{"formula": "added iridium atom in amorphous SiOₓ at x = 1.5", "case": "total charge 0, sample mean over the set of cells", "xc": "HSE06 on r²SCAN geometries", "remark": "not checked against measurements; the glass is a bond-switching model; may be too low, as a lower state was found", "barrier to migrate 10 Å from its lowest site [eV]": 3.65}
{"formula": "an extra Ru atom in amorphous La2O3", "case": "charge +2, mean over cells", "xc": "r²SCAN+rVV10 on r²SCAN geometries", "remark": "not checked against measurements; a learned potential made the glass; a lower path may be missing; may be too low, as a lower state was found; a saddle is unconfirmed; the glass settles at the lowest site, which raises the barrier", "barrier to migrate 10 Å from its lowest site [eV]": 4.22}
{"formula": "an extra Ag atom in amorphous In2O3", "case": "charge +2, mean over cells", "xc": "DD-PBE0 on r²SCAN geometries", "remark": "not checked against measurements; a learned potential made the glass; charge or spin leaves the guest in some cells", "barrier to migrate 10 Å from its lowest site [eV]": 2.52}
{"formula": "additional tantalum atom in the amorphous InGaZnO4 matrix", "case": "total charge +5, sample mean over the set of cells", "xc": "HSE06 on r²SCAN geometries", "remark": "not checked against measurements; a learned potential made the glass; a saddle is unconfirmed; a lower path may be missing", "barrier to migrate 10 Å from its lowest site [eV]": 5.96}
{"formula": "interstitial Rh atom in borosilicate glass with a B:Si ratio of 4:15", "case": "total charge +1, sample mean over the set of cells", "xc": "HSE06 on r²SCAN geometries", "remark": "not checked against measurements; the glass is a bond-switching model", "barrier to migrate 10 Å from its lowest site [eV]": 0.44}
{"formula": "an extra Nb atom in amorphous Si3N4", "case": "charge 0, mean over cells", "xc": "DFT (r2SCAN)", "remark": "not checked against measurements; a learned potential made the glass; an electronic state is unsure; the guest binds to a flaw of the glass in some cells; a lower path may be missing", "barrier to migrate 10 Å from its lowest site [eV]": 4.90}